Simulation summary

In3Al2Sb5 (Cm)
functional: evGW0@PBEsol
theoretical largest spacing between adjacent energy levels near the Fermi level: 0.858 eV
theoretical electronic gap between occupied and empty levels: 0.858 eV